Calculated properties

* FeNi5 (Cmmm), (010) surface, 20.8 Å film: DFT-r2SCAN near-Fermi-level density of states (DOS, window half-width ≈ 0.2 eV) 0.749 states/eV per atom, degree of spin polarisation around EF -62.15 %, max. atomic spin moment ms 3.081 μ_B
* cubic CoMo3 (Pm-3n): DFT (LDA) net magnetic moment μ 0.24 Bohr magnetons per atom
* hexagonal Cu3Sn (P63/mmc), substitutional Ni impurity at the Cu site (NiCu), 1-in-18 replacement: r²SCAN+rVV10 near-Fermi-level density of states (DOS, window half-width ≈ 0.4 eV) 0.288 states/eV per atom
* Fr4Na3AgS4 (C2/m): PET-MAD-S 1.6+D3(BJ) (machine-learned potential) volume 34.7 A^3/atom
* rhombohedral CuGePSe (R3m), substitutional Bi impurity at the Se site (BiSe), 1-in-13 replacement: DFT-HSE06 (remark: doubtful: it includes the strain energy of another functional's geometry) substitutional energy 2.57 eV
* B2 CoGa, sodium-for-cobalt substitution, 1/16 substitution: DFT-PBEsol near-Fermi-level density of states (DOS, window half-width ≈ 0.4 eV) 0.569 states/eV per atom, degree of spin polarisation around EF 0.45 %, net magnetic moment of the simulation cell (spin only) 1.061 μ_B, max. atomic spin moment ms 0.342 μ_B
* A15 Nb3Pt (Pm-3n), substitutional Cr impurity at the Nb site (CrNb), 1-in-24 replacement: MS-PBEl (remark: doubtful: it includes the strain energy of another functional's geometry) substitutional energy 0.66 eV
* hexagonal Al3AuGe2Y3 (P-62m), (10-10) surface plane, t_film = 18.1 Å: DFT-HSE06 (remark: doubtful: it includes the strain energy of another functional's geometry) surface energy per unit area 1.01 J m⁻²
* triclinic Cu13O26Sc11Ti2 (P-1), two dopants in close proximity: r²SCAN0 (remark: doubtful: it includes the strain energy of another functional's geometry) E(pair) − E(isolated defects) -0.073 eV
* orthorhombic GeNi2Si (Pmc21): MACE-MPA-0 (machine-learned potential) lowest ω_opt(Γ) (< 0 if imaginary) 121.4 cm-1
* hexagonal AgAl3Ge2Sc3 (P-62m), (10-10) surface plane, t_film = 17.5 Å: DFT-PBEsol near-Fermi-level density of states (DOS, window half-width ≈ 0.2 eV) 0.507 states/eV per atom
* orthorhombic iridium sesquisulfide (Pbcn), (010) surface plane, t_film = 12.0 Å: DFT-r2SCAN surface energy per unit area 1.46 J m⁻²